First-principles data

formula & space group & case & method & remark & result \\
\hline
ThAc3Cs3Se8 & R-3m, rhombohedral & - & r²SCAN+rVV10 & - & isochoric specific heat at 298 K 0.188 J/(g K) \\
In(NO3)3 & Cc & holes & HSE06 + spin-orbit coupling & The holes are so heavy that they may hop rather than move in bands, which the calculation assumes & Seebeck coefficient at 900 K (doping 1e+18 per cm³) 775 μV/K; Seebeck coefficient at 900 K (doping 1e+19 per cm³) 576 μV/K; Seebeck coefficient at 900 K (doping 1e+20 per cm³) 377 μV/K; Seebeck coefficient at 900 K (doping 1e+21 per cm³) 174 μV/K \\
Mo2AlLiO8 & P-1, triclinic & - & DFT-r2SCAN & - & band edge's slope at 300 K (valence edge at a fixed lattice) 0.92 meV/K; band edge's zero point shift (valence edge at a fixed lattice) 481 meV; band edge's shift at 300 K (valence edge at a fixed lattice) 674 meV \\
Mg2Zr3Pd3 & P63/mcm & - & DFT-r2SCAN & - & plasma energy 2.9 eV; root mean square Fermi speed 0.23 ×10⁶ m/s; states of both spins at Fermi level 1.16 per eV per atom; electron phonon coupling lambda 0.99; transport electron phonon coupling 0.92; phonon energy below which half of the transport coupling lies 14 meV \\
Zr5Rh3 & P63/mcm & - & DFT-r2SCAN & - & superconducting gap 1.3 meV; gap spread 50 %; London penetration depth 100 nm; coherence length 19 nm; Sommerfeld coefficient with phonon enhancement 35 mJ/(K² mol of formula units); states of both spins at Fermi level 0.83 per eV per atom \\
V2Co2BaO8 & I41/acd, tetragonal & - & r²SCAN+U and HSE06 & - & static dielectric constant 13.1 \\
ordered Mg0.5Cd0.5GeAs2 & I-4, tetragonal & at 600 K & r²SCAN+rVV10 & - & cubic forces at classical thermal displacements percent of harmonic 25; four phonon percent of heat carrying phonons scattering 20; tunnelling percent of conductivity 3 \\
VMg2Y3S8 & R-3m, rhombohedral & - & DFT-r2SCAN & - & vibrational free energy (50 K) 39 meV/atom; vibrational free energy (100 K) 36 meV/atom; vibrational free energy (200 K) 22 meV/atom; vibrational free energy (298 K) -3 meV/atom; vibrational free energy (600 K) -120 meV/atom; vibrational free energy (1000 K) -334 meV/atom \\
inverse perovskite BaLiF3 & - & - & DFT-r2SCAN & - & rms displacement along one axis at 298 K (Li) 0.107 Å; rms displacement along one axis at 298 K (Ba) 0.084 Å; rms displacement along one axis at 298 K (F) 0.104 Å \\
AgLaCaF6 & P3, trigonal & - & DFT-r2SCAN & - & vibrational free energy (50 K) 40 meV/atom; vibrational free energy (100 K) 37 meV/atom; vibrational free energy (200 K) 22 meV/atom; vibrational free energy (298 K) -3 meV/atom; vibrational free energy (600 K) -122 meV/atom; vibrational free energy (1000 K) -338 meV/atom \\
CrBF5 & C2/c, monoclinic & - & r²SCAN+U and HSE06 & - & electronic permittivity 1.87; ionic permittivity 1.83; refractive index 1.37; birefringence 0.044; reflectance below the gap 0.024; electronic polarisability 5.17 Å³ per formula unit \\
V3(PO4)2 & P21/c & - & r²SCAN+U & without LO-TO splitting & highest zone-center phonon frequency 1117 cm⁻¹ \\
ordered BaHf0.5Zr0.5O3 & Fm-3m, cubic & - & DFT-r2SCAN & - & mean phonon frequency (Ba) 98 cm-1; mean phonon frequency (Hf) 165 cm-1; mean phonon frequency (Zr) 235 cm-1; mean phonon frequency (O) 367 cm-1 \\
Ga2GeO4 & Ama2, orthorhombic & at 600 K & DFT-r2SCAN & - & frequency below which heat is carried in 100 nm grains (50%) 53 cm-1; frequency below which heat is carried in 100 nm grains (90%) 174 cm-1 \\
CrSeO3F & P-1, triclinic & at 600 K & r²SCAN+U & - & cubic forces at classical thermal displacements percent of harmonic 22; four phonon percent of heat carrying phonons scattering 15; tunnelling percent of conductivity 11 \\
Sr3NiIrO6 & R-3c & - & r²SCAN+U & - & volume 13.5 Å³ per atom \\